We ran r²SCAN + Boltzmann transport with a constant relaxation time on Hf2InC MAX phase (P63/mmc) (r2SCAN structure) (remark: this method missed its lab check on Hall coefficients for a constant mean free path; the mean Hall coefficient's sign depends on the scattering that is assumed; so anisotropic that a polycrystal's value can lie far from the mean) and found that its ordinary R_H (B ∥ a, B → 0, 295 K) is -4.88 ×10⁻¹⁰ m³/C, its normal Hall coefficient at 295 K in a weak magnetic field parallel to c (negative for n-type conduction) is 1.80 ×10⁻¹⁰ m³/C and its orientationally averaged weak-field ordinary Hall coefficient at 295 K is -2.65 ×10⁻¹⁰ m³/C.

When MgPt₅As (P4/mmm) (r2SCAN-relaxed structure) is calculated with HSE06 + Boltzmann transport with a constant relaxation time (remark: the same calculation in r2SCAN missed its lab check on Hall coefficients for a constant mean free path), the ordinary R_H (B ∥ a, B → 0, 295 K) is 3.74 ×10⁻¹⁰ m³/C, the normal Hall coefficient at 295 K in a weak magnetic field parallel to c (negative for n-type conduction) is 1.84 ×10⁻¹⁰ m³/C and the orientationally averaged weak-field ordinary Hall coefficient at 295 K is 3.10 ×10⁻¹⁰ m³/C.